Simulation summary

GeLa$_{6}$Sn (P4/mmm, #123) was studied in r2SCAN, where its heat of formation equals -0.50 eV per atom.
Within r2SCAN, Ca$_{3}$Ir$_{4}$Sn$_{4}$ (I$\bar{4}$3m, #217) is found to have a free-carrier plasma frequency of 2.12 eV, a root mean square (RMS) electron velocity on the Fermi surface of 2.32 ×10⁵ m/s and a ρ$_{0}$ × λ of 30.2 ×10⁻¹⁶ Ω m².
aubertite (CuAl(SO$_{4}$)$_{2}$Cl·14H$_{2}$O) was studied in r²SCAN+rVV10, where its Cu magnetic moment equals 0.76 μB.
C$_{16}$H$_{16}$O$_{4}$S (P$\bar{1}$, #2) was studied in r²SCAN+rVV10, where its mean Bader atomic volume of carbon equals 9.2 Å3, its mean Bader atomic volume of hydrogen equals 6.4 Å3, its mean Bader atomic volume of oxygen equals 14.8 Å3 and its mean Bader atomic volume of sulfur equals 27.2 Å3.
Experiment gives Cl6Cs2Pu (P-3m1) a formation enthalpy of -1982 kJ/mol, or -2.2824 eV/atom (single crystal, 298.15 K). Cl$_{6}$Cs$_{2}$Pu (P$\bar{3}$m1, #164) was studied in r²SCAN+rVV10, where its hull distance equals 0.0 meV atom⁻¹, its cohesion energy equals 3.81 eV per atom, its density ρ equals 4.24 g/cm^3 and its ΔE$_{f}$ with SOC equals -2.368 eV per atom.
Within HSE06, RbZnIn2Br5 (I4/mcm) is found to have a calculated smallest direct gap of 2.72 eV and a calculated band gap including spin-orbit coupling of 2.65 eV.
Ag4Sn2Te5 (R-3m) was studied in r²SCAN+rVV10, where its mean Bader atomic volume of silver equals 23.4 Å3, its mean Bader atomic volume of tin equals 24.6 Å3 and its mean Bader atomic volume of tellurium equals 35.5 Å3.
Fe$_{4}$MoPt (F$\bar{4}$3m, #216) was studied in r2SCAN, where its cell volume per atom equals 12.8 Å³ per atom.
Within r²SCAN+rVV10, Bi$_{2}$CaSr$_{2}$ (Ibam, #72) is found to have a magnitude of e²qQ/h at the Ca site of 1.86 MHz, a highest ν$_{NQR}$(Ca) of 0.370 MHz, an EFG V$_{zz}$ (Bi) of -4.90 ×10²¹ V/m², an asymmetry parameter of the electric field gradient at Bi of 0.68, a magnitude of e²qQ/h at the Bi site of 50.0 MHz and a highest ν$_{NQR}$(Bi) of 8.02 MHz.
Within r2SCAN, MoZn5Al8 (I-4m2) is found to have a DOS at E$_{F}$ of 0.31 per eV per atom.
Within r²SCAN+U, K2LiVCl6 (Fm-3m) is found to have a cell volume per atom of 23.8 Å³ per atom.
Within r2SCAN, AlNi$_{5}$Y$_{12}$ (Immm, #71) is found to have a B$_{0}$ of 58 GPa.
Within HSE06, C$_{15}$H$_{18}$INO (P$\bar{1}$, #2) is found to have a calculated smallest direct gap of 4.04 eV, a calculated band gap including spin-orbit coupling of 4.02 eV and a calculated direct band gap with SOC of 4.05 eV.
Sm4Si2O7S3 (I41/amd) was studied in r2SCAN, where its mean Bader atomic volume of samarium equals 15.8 Å3, its mean Bader atomic volume of silicon equals 2.8 Å3, its mean Bader atomic volume of oxygen equals 13.5 Å3 and its mean Bader atomic volume of sulfur equals 27.1 Å3.
Within r2SCAN, Li$_{3}$Pa$_{4}$S$_{12}$Tl (Im$\bar{3}$, #204) is found to have a n(S 3p) per atom summed over filled states of 4.5 and an occupied S 3p band center relative to the valence band maximum of -1.46 eV.
Within r²SCAN+rVV10, C$_{8}$H$_{12}$N$_{2}$S$_{2}$Zn$_{2}$ (Cmc2$_{1}$, #36) is found to have a C11 of 122 GPa, a C12 of 13.5 GPa, a C13 of 21.4 GPa, a C22 of 34.5 GPa, a C23 of 10.9 GPa and a C33 of 61.4 GPa.